Calculated properties

r2SCAN+rVV10 predicts that the cubic KCl (100)/orthorhombic KCuO₂ (010) interface has an ideal work of separation (W_sep) of 0.257 J m-2, a shortest interatomic distance across the interface of 2.84 angstrom and an interface dipole potential step ΔV of 1.39 eV.
r2SCAN+rVV10 gives the tetragonal MnGa (001)/cubic TaC (100) interface an ideal work of separation (W_sep) of 2.70 J m-2 and a shortest interatomic distance across the interface of 2.04 angstrom.
r2SCAN+rVV10 predicts that the cubic PtAl (100)/fcc Au (111) interface, fit 4 has an ideal work of separation (W_sep) of 2.51 J m-2, a shortest interatomic distance across the interface of 2.56 angstrom and a contact potential difference of -0.529 eV.
r2SCAN+rVV10 gives the fcc Al (110)/FeB-type ZrGe (110) interface, fit 3 an ideal work of separation (W_sep) of 2.05 J m-2, a shortest interatomic distance across the interface of 2.56 angstrom and a contact potential difference of 0.367 eV.
r2SCAN+rVV10 gives a film of RuAl (110) on CaO (001) (remark: this method failed a lab check: a work of adhesion's change between two substrates) a separation work of 1.18 J m-2, an adhesion work (no more than twice the surface energy of the metal) of 1.18 J m-2 and a Young's contact angle of 124 degrees.
r2SCAN+rVV10 predicts that the orthorhombic SrCaSi (001)/rhombohedral Al₂O₃ (112̄3) interface, fit 4 has an ideal work of separation (W_sep) of 1.88 J m-2, a shortest interatomic distance across the interface of 2.35 angstrom and an interface dipole potential step ΔV of -0.0360 eV.
r2SCAN+rVV10 predicts that the orthorhombic ZrGeTe₄ (010)/cubic GaAs (110) interface has an ideal work of separation (W_sep) of 0.335 J m-2, a shortest interatomic distance across the interface of 3.01 angstrom and an interface dipole potential step ΔV of -0.464 eV.
r2SCAN+rVV10 gives the CsCl-type TmTl (110)/hexagonal MnBi (101̄0) interface an ideal work of separation (W_sep) of 1.33 J m-2, a shortest interatomic distance across the interface of 2.96 angstrom and a contact potential difference of -0.557 eV.
r2SCAN+rVV10 predicts that the fcc Pt (111)/tetragonal Nb₅Si₃ (101) interface has an ideal work of separation (W_sep) of 5.10 J m-2, a shortest interatomic distance across the interface of 2.44 angstrom and a contact potential difference of 1.80 eV.
r2SCAN+rVV10 predicts that the cubic NiAl (110)/orthorhombic Ca₃AsN (100) interface (remark: this method failed a lab check: work of separation) has an ideal work of separation (W_sep) of 1.47 J m-2.
r2SCAN+rVV10 gives P-3m1 Cs2PtC2(10-10) on P63/mmc BN(0001) an ideal work of separation (W_sep) of 0.213 J m-2, a shortest interatomic distance across the interface of 3.49 angstrom and an interface dipole potential step ΔV of -0.0498 eV.
r2SCAN+rVV10 predicts that R-3m Sb(0001) on Pnma Ru2Si(010) has an ideal work of separation (W_sep) of 1.74 J m-2, a shortest interatomic distance across the interface of 2.55 angstrom and a contact potential difference of -0.789 eV.
r2SCAN+rVV10 predicts that the tetragonal BaTiO₃ (110)/rhombohedral BiFeO₃ (112̄0) interface has an ideal work of separation (W_sep) of 2.63 J m-2, a shortest interatomic distance across the interface of 1.93 angstrom and an interface dipole potential step ΔV of -0.835 eV.
r2SCAN+rVV10 predicts that the trigonal Ti₂O (0001)/fcc Cu (110) interface, fit 3 has an ideal work of separation (W_sep) of 4.07 J m-2, a shortest interatomic distance across the interface of 2.50 angstrom and a contact potential difference of 0.255 eV.
r2SCAN+rVV10 predicts that the tetragonal MgF₂ (110)/hexagonal MoTe₂ (0001) interface, fit 2 has an ideal work of separation (W_sep) of 0.269 J m-2, a shortest interatomic distance across the interface of 3.13 angstrom and an interface dipole potential step ΔV of -0.160 eV.
r2SCAN+rVV10 predicts that the C49 ZrSi₂ (021)/fcc Cu (110) interface, fit 3 has an ideal work of separation (W_sep) of 2.96 J m-2, a shortest interatomic distance across the interface of 2.17 angstrom and a contact potential difference of 0.327 eV.
r2SCAN+rVV10 predicts that the antiperovskite Ti₃AlN (111)/orthorhombic SrZnO₂ (001) interface (remark: this method failed a lab check: work of separation) has an ideal work of separation (W_sep) of 3.69 J m-2.
r2SCAN+rVV10 predicts that the tetragonal ZnSnAs₂ (110)/cubic Ar (100) interface, fit 3 has an ideal work of separation (W_sep) of 0.0887 J m-2, a shortest interatomic distance across the interface of 3.55 angstrom and an interface dipole potential step ΔV of 0.145 eV.
r2SCAN+rVV10 predicts that Pm-3m MgAg(110) on P4/mmm TiAl(101) has an ideal work of separation (W_sep) of 2.29 J m-2, a shortest interatomic distance across the interface of 2.55 angstrom and a contact potential difference of -0.223 eV.
r2SCAN+rVV10 gives the cubic CaS (100)/cubic Si (110) interface, fit 4 an ideal work of separation (W_sep) of 0.578 J m-2, a shortest interatomic distance across the interface of 2.39 angstrom and an interface dipole potential step ΔV of -2.18 eV.
r2SCAN+rVV10 gives the orthorhombic Ti₉Se₂ (010)/body-centered tetragonal In (110) interface an ideal work of separation (W_sep) of 1.79 J m-2, a shortest interatomic distance across the interface of 2.97 angstrom and a contact potential difference of -0.0390 eV.
r2SCAN+rVV10 predicts that P42/nmc ZrO2(001) on Pm-3m BaSnO3(100) has an ideal work of separation (W_sep) of 1.65 J m-2, a shortest interatomic distance across the interface of 1.99 angstrom and an interface dipole potential step ΔV of 0.819 eV.
r2SCAN+rVV10 predicts that the cubic BaMoO₃ (100)/δ-NbN (100) interface has an ideal work of separation (W_sep) of 1.92 J m-2, a shortest interatomic distance across the interface of 2.12 angstrom and a contact potential difference of -0.192 eV.
r2SCAN+rVV10 predicts that the orthorhombic Cr₃C₂ (001)/tetragonal BaSrTi₂O₆ (110) [perovskite (100)] interface (remark: this method failed a lab check: work of separation) has an ideal work of separation (W_sep) of 3.22 J m-2.